According to LAK ΔSCF on r²SCAN geometries, a Zn atom (neighbours O at 1.89, 1.92, 2.04 and 2.06 Å; nearest metal Zn at 2.51 Å; 1.93 Å from the defect) at an O vacancy (charge +2; the missing O was bonded to 1 Ga and 2 Zn; nearest metals Zn at 1.9 Å, Ga at 2.2 Å, Zn at 2.6 Å, Ga at 3.2 Å and Ga at 3.9 Å) in amorphous oxide of Ga and Zn in the atomic ratio 1:2 (remark: not checked against measurements; a learned potential made the glass; includes a lasting rearrangement of the glass; without the cell's charged background, about 0.2 eV higher per unit of positive charge) has a ΔE$_{B}$(Zn 2p) with respect to the pristine-film Zn average of 0.53 eV.
At the HISS level, C on Al's site in wurtzite AlN in P63mc (net spin 1 μB at charge 0 and 0 μB at charge -1) (remark: from an extrapolated curve; such barriers missed their lab check, and real ones can be far lower) shows a classical hole-capture energy barrier from the crossing of the configuration-coordinate curves, initial charge -1 of 1.47 eV.
According to HSE06 ΔSCF, a Hf atom (bonded to 1 H at 2.00 Å and 6 O at 2.06 to 2.28 Å; bonded to the added H; 4.8 Å into the amorphous Hf0.5Zr0.5O2 from the SiO2/Hf0.5Zr0.5O2 interface nearest the channel's upper face) at interstitial H (charge -1; 4.4 Å into the amorphous Hf0.5Zr0.5O2 from the SiO2/Hf0.5Zr0.5O2 interface nearest the channel's lower face) in a stack of Hf$_{0.5}$Zr$_{0.5}$O$_{2}$ on SiO$_{2}$/Si(001) (remark: atoms' shifts narrowly missed their lab check; one small model of the interface; includes a wider rearrangement of the stack; a final state kept from drawing electrons into an empty level; the frozen core made Hf's shifts 21% too large in test molecules; not converged with the cell's size) has a ΔE$_{B}$(Hf 4f) referenced to the average line position inside the a-Hf$_{0.5}$Zr$_{0.5}$O$_{2}$ layer without the defect of -0.20 eV.
At the HSE06 on r²SCAN+rVV10 geometries level, antipolar orthorhombic (Pbca) HfO2 with Sc on 6.25% of the cation sites and compensating vacancies on 1.56% of the O sites (clamped to the polar phase's (111) plane at +2% biaxial strain, in its own lowest orientation, one quasi-random Hf30Sc2O63 cell) (remark: not checked against measurements) shows a ΔE relative to the polar Pca2_1 film of 3.5 meV per formula unit.
According to HSE06 on r²SCAN+rVV10 geometries, 2H-MoS$_{2}$ (P63/mmc) with a substitutional Br_S density of 7.7×10²⁰ cm⁻³ (2.08% of the S sublattice) (bulk layered crystal, periodic array of neutral dopants, at the undoped r2SCAN+rVV10 lattice, site symmetry 3m, no spin-orbit coupling) (remark: not checked against measurements; another form is close in energy, and other methods may prefer it; its carriers are neither clearly free nor bound) has an energy of the K conduction-band valley above the conduction-band minimum (undoped host) of 0.001 eV and a shift on doping of the K conduction valley relative to the conduction band minimum of 0.063 eV.
At the DD-PBE0 on HSE06 geometries level, F substituting for O paired with Y substituting for Hf in monoclinic hafnium oxide in P2$_{1}$/c, no. 14 (charge -1, spin 1/2, on the O site with 3 Hf at a mean 2.08 Å, about C1 symmetry, nucleus: Hf with 7 O at 2.05 to 2.24 Å, 3.37 Å from the atom with the most spin) shows a Voronoi spin population of the atom of 0.029 electrons.
At the HSE06 on r²SCAN geometries level, a Zn atom (bonded to 4 O; 3.20 Å from the defect) at an O vacancy with one H 2.3 Å away (charge -1; as H on metal; the missing O was bonded to 1 Ga and 3 Zn; the metals nearest to the vacant site are Ga at 1.5 Å, Zn at 1.7 Å, Zn at 1.7 Å, Zn at 2.6 Å and In at 3.4 Å) in amorphous In-Ga-Zn oxide (In:Ga:Zn = 1:3:6) (remark: such values missed their lab check; a learned potential made the glass; metals trap two of the electrons, and in HSE06 such forms are almost never as stable as charge +1) shows a C_Q(⁶⁷Zn) of -18.0 MHz.
At the PBEsol on r²SCAN+rVV10 geometries level, the perovskite polymorph of KNbO$_{3}$ ((110) film at 0% biaxial strain, space group R3m, pseudocubic axes a ≤ b) (remark: not checked against measurements; one mode may be slightly unstable) shows a mean Born effective charge Z*$_{aa}$ of K of 1.16 e, a mean K BEC along b of 1.16 e, a mean Born effective charge Z*$_{cc}$ of K of 1.16 e, a mean Born effective charge Z*$_{aa}$ of Nb of 7.93 e, a mean Nb BEC along b of 7.93 e and a mean Born effective charge Z*$_{cc}$ of Nb of 7.95 e.
According to harmonic transition-state theory on r²SCAN+rVV10//rev-vdW-DF2, the reaction Mo((CH3)3CN)2Cl2* → Mo((CH3)3CN)Cl2* + (CH3)3CN* on Mo(110) precovered with 14.3 Zn per nm² (1.75 nm² cell) (remark: the same calculation in rev-vdW-DF2 missed its lab check on clean surfaces' barriers; the barrier may be far too high, as the top wasn't joined to the reactant; no saddle, as the path falls straight to the products; may be too fast, as any rise to the separated fragments isn't counted) has a log10 γ at 300 °C, γ = reaction probability per gas-surface collision of 0.0.
At the HSE06 level, interstitial Mn in zinc-blende AlP in F-43m shows a nearest-neighbor Mn-P distance (charge state +2) of 2.40 angstrom, a nearest-neighbor Mn-P distance (charge state +1) of 2.36 angstrom and a nearest-neighbor Mn-P distance (charge state 0) of 2.35 angstrom.
At the r²SCAN level, O_i point defect near the interface of a-HfO$_{2}$ on a-In$_{3}$GaZn$_{2}$O$_{8}$ (5.1 Å into the amorphous HfO2 from interface 1, bonded to 2 Hf + 1 O at charge 0, bonded to 3 Hf at charge -2, Fermi level at the VBM of amorphous In3GaZn2O8, against O2 molecules) (remark: one site in one model; includes a wider rearrangement of the stack; not checked against measurements) shows a formation energy of the -1 charge state of 0.80 eV.
At the HSE06 level, N on O's site next to N on O's site in monoclinic ZrO2 in P21/c (charge +3, spin 1/2, on the O site with 3 Zr at a mean 2.09 Å and the O site with 3 Zr at a mean 2.09 Å, about C1 symmetry, nucleus: Zr with 5 O at 2.01 to 2.13 Å and 2 N at 2.30 to 2.36 Å, 2.3 Å from the atom with the most spin) (remark: the isotropic part lacks core polarization) shows a ⁹¹Zr anisotropic hyperfine coupling constant b (A∥ = a + 2b) of -11.2 MHz.
At the r²SCAN+rVV10 level, the band of the bend of OH bonded to In and Zn (mixed with the Ga-O stretch of O bonded to Ga and Si; the lower in wavenumber of 2 such; one mode per cell) at the reacting site after the step O-H* + O-SiH2(NEt2)* → (O)2SiH2* + HNEt2 (earlier: SiH2(NEt2)2 binds at O-H and loses NEt2 as HNEt2) on a-InGaZnO$_{4}$ (6.9 OH/nm²) (1.2 nm² cell) (remark: one small patch, and a learned potential made the glass; the product may have lower forms; less sure, as it couples to atoms that were held) shows a participation of the named motion in the band of 52 %.
At the r²SCAN level, C substituting for P paired with antisite P on the In sublattice in indium phosphide (InP) (charge +1, C3v symmetry, atom: the defect's C, with 1 P and 3 In as neighbours) (remark: further local modes may be missing) shows an on-site force constant along the stiffest axis (all other atoms fixed) of 16.0 eV/Å², an on-site force constant along the intermediate principal axis (all other atoms fixed) of 8.16 eV/Å² and an on-site force constant along the softest direction (all other atoms fixed) of 8.14 eV/Å².
According to DD-r²SCAN, Bi on Ga's site in zinc-blende GaAs in F-43m (net spin 0 μB at charge +2 and 1 μB at charge +1) (remark: from an extrapolated curve; such barriers missed their lab check, and real ones can be far lower) has an E$_{b}$,n (classical, CC diagram, q = +2 before capture) of 1.51 eV.
At the r²SCAN+rVV10 level, polar orthorhombic (Pca21) ZrO$_{2}$ with Ga on 6.25% of the cation sites and compensating vacancies on 1.56% of the O sites ((111) film at +2% biaxial strain, one quasi-random Zr30Ga2O63 cell, lowest unconstrained path found for polarization reversal in 32 formula units) (remark: not checked against measurements; the saddle is unconfirmed; may be too low) shows an energy barrier for polarization reversal of 50.9 meV per formula unit.
At the harmonic transition-state theory on RPBE//rev-vdW-DF2 level, the decomposition of surface-bound CH$_{2}$CNH to surface-bound CHCNH and hydrogen adatom on Pt(111) shows a log10(k$_{f}$/s⁻¹) at 200 °C of 8.3, a log10(k$_{f}$/s⁻¹) at 300 °C of 9.3, a log10(k$_{f}$/s⁻¹) at 400 °C of 9.9, a log10 of the backward rate constant in site⁻¹ s⁻¹ at 300 °C and unit coverages of 6.2 and a log10 γ at 300 °C, γ = reaction probability per gas-surface collision of -2.1.
At the r²SCAN level, Sc migration by the vacancy mechanism in TaN in P-6m2 (on Ta's site, paired with a vacancy of Ta) shows a QTAIM charge of Sc in the ground-state configuration of 1.66 e, a Sc magnetic moment in the lowest-energy configuration of 0 μ_B, a relaxation volume Ω$_{rel}$ of the lowest-energy state of -3.1 Å^3, a minimum Sc-N distance in the ground state of 2.22 angstrom and a minimum Sc-Ta distance in the ground state of 2.83 angstrom.
At the B3LYP-D4/C-PCM with 12 explicit outer waters level, aqueous [Au(C2H3N3)2(H2O)2]³⁺ (square planar, singlet, ligand bound by 2 ring N, protonated at ring N ×2; ligand, in any protonation state: 1,2,4-triazole) shows an average distance from gold to the nitrogen donor in the ligand's ring of 2.001 angstrom, an average Au–OH₂ bond length of 2.010 angstrom, a number of solute–H···OH₂ hydrogen bonds to the outer waters of 6 and a count of accepted hydrogen bonds from outer-sphere water of 2.
According to HISS, Si substituting for Al paired with a H interstitial defect in alpha-alumina (net spin 1 μB at charge -1 and 0 μB at charge -2, in a metastable form at charge -2) (remark: this method missed its lab check) has a (-1/-2) defect level above the top of the valence band of 7.98 eV and a (-1/-2) defect level below the bottom of the conduction band of 1.47 eV.
At the LAK on r²SCAN geometries level, an O atom (bonded to 1 In and 2 Ga; 3.28 Å from the defect) at an O vacancy holding one H (charge -1; as H on metal; the missing O was bonded to 2 In and 2 Ga; nearest metals In at 1.9 Å, Ga at 2.1 Å, In at 2.2 Å, Ga at 2.3 Å and Ga at 3.4 Å) in amorphous oxide of In and Ga in the atomic ratio 2:1 (remark: such values missed their lab check; a learned potential made the glass; it may ionize in a larger cell; metals trap two of the electrons, and in HSE06 such forms are almost never as stable as charge +1; includes a lasting rearrangement of the glass) shows a ¹⁷O quadrupole coupling constant (C_Q) of 3.16 MHz.
At the r²SCAN+rVV10 on r²SCAN geometries level, the recoil ejection of H from the surface of H-terminated Si(110) (one H per surface Si) after addition of 1.6 HCl per nm² (kick along the outward normal to the H atom, which has 1 H-Si bond to the surface and lies 1.12 Å below the highest atom, 1.25 nm² cell at 0 K) (remark: the same calculation in r2SCAN missed its lab check on differences between elements' cohesive energies) shows an unrelaxed binding energy of H (cost of removal as a neutral atom, all atoms fixed) of 3.71 eV.
At the DD-r²SCAN level, F substituting for N paired with a H interstitial defect in gallium nitride (GaN) (net spin 0 μB at charge +3 and 1 μB at charge +2) (remark: one charge is never the lowest (negative U); the pair isn't bound at some charges; such values missed their lab check) shows a vertical defect-to-conduction-band transition energy, initial charge +2 of 2.21 eV and a vertical PL energy, valence band hole captured by the defect at q = +2 of 1.48 eV.
According to rev-vdW-DF2, the surface step BH$_{3}$* + Cl* → BH$_{2}$* + HCl* on the (110) face of tungsten (remark: not checked against measurements) has an energy of reaction with all species adsorbed separately of 2.15 eV.
According to HSE06, La substituting for Zr in HZO (HfZrO$_{4}$) in Pc, no. 7 (net spin 3 μB at charge +2 and 2 μB at charge +1) (remark: the same atoms are lower as another defect; the spin is unsure; the carrier changes its orbital on the way; the host also self-traps holes; such barriers missed their lab check, and real ones can be far lower) has a classical hole-capture energy barrier from the crossing of the configuration-coordinate curves, initial charge +1 of 0.11 eV.
According to PBE0-D3(BJ)/SMD//B3LYP-D4 with no outer waters, the aqueous conversion of [Cu(C3H4N2)2(OH)(H2O)2]⁺ (square pyramidal, doublet, ligand bound by 2 ring N, protonated at ring N ×2) to [Cu(C3H4N2)2(OH)(H2O)]⁺ (square planar, doublet, ligand bound by 2 ring N, protonated at ring N ×2) (balanced by liquid water; ligand, in any protonation state: pyrazole) (remark: not checked against measurements) has a standard Gibbs free energy change at 25 °C of 2.3 kJ mol⁻¹.
According to HISS, Sb substituting for Hf in zircon-type hafnium silicate (net spin 0 μB at charge +1 and 1 μB at charge 0) (remark: one charge is never the lowest (negative U); such values missed their lab check) has a luminescence band width at 0 K for capture of an electron by the defect with charge +1 of 0.75 eV and a PL band width W(0 K) for hole capture by the 0 state of 0.67 eV.
At the HSE06 ΔSCF level, an N atom (bonded to 3 Si at 1.73 to 1.75 Å; 2.7 Å from the defect's centre; 0.3 Å into the amorphous SiO2 from the interface) at a regular Si-Si bond with added O (charge 0; 1.1 Å into the Si from the interface) in a stack of nitrided SiO2 on Si(001) (remark: atoms' shifts narrowly missed their lab check; one small model of the interface) shows a Si-VBM-referenced N 1s binding energy E$_{b}$ with single-line calibration to experiment of 397.10 eV.
According to LDA, polar orthorhombic (Pca21) HfO$_{2}$ with Be on 3.12% of the cation sites and compensating vacancies on 1.56% of the O sites ((111) film at -2% biaxial strain, one quasi-random Hf31BeO63 cell, single domain, axis 1 the long one and 3 along the polarization as counted from fluorite) (remark: not checked against measurements) has an elastic constant C$_{11}$ of 437 GPa, an elastic constant C$_{22}$ of 405 GPa, an elastic constant C$_{33}$ of 366 GPa, an elastic constant C$_{23}$ of 140 GPa, an elastic constant C$_{13}$ of 149 GPa and an elastic constant C$_{12}$ of 191 GPa.
At the optB86b-vdW on r²SCAN geometries level, vacancy-mediated migration of Pt in titanium diboride (TiB$_{2}$) in P6/mmm, no. 191 (on Ti's site, paired with a vacancy of Ti) (remark: not checked against measurements; may not be converged with the cell's size) shows an impurity–vacancy binding energy (positive if attractive) of 0.68 eV.
At the RPBE on rescaled r²SCAN geometries level, an unsupported Ø 0.87 nm nanowire with [110] axial orientation, made of trimolybdenum silicide (Mo$_{3}$Si) in Pm$\bar{3}$n, no. 223 (28 atoms per repeat, as Mo21Si7, 300 K, current along the wire) (remark: not checked against measurements) shows a G$_{ball}$ (ΔE$_{F}$ = -0.2 eV) of 2.26 G₀, a G$_{ball}$ (ΔE$_{F}$ = -0.1 eV) of 2.97 G₀, a G$_{ball}$ (ΔE$_{F}$ = +0.1 eV) of 3.36 G₀ and a G$_{ball}$ (ΔE$_{F}$ = +0.2 eV) of 2.40 G₀.
At the r²SCAN-D4/SMD//B3LYP-D4 level, HF + AlCl2(AsH2)(H2O) → AsH3 + AlFCl2(H2O) (in water) (undissociated molecules at 1 mol/L in pure water, no explicit solvent) (remark: checked against only a few measurements; the continuum hydrates HF too weakly) shows a reaction Gibbs energy Δ$_{r}$G at 25 °C of -135.6 kJ mol⁻¹.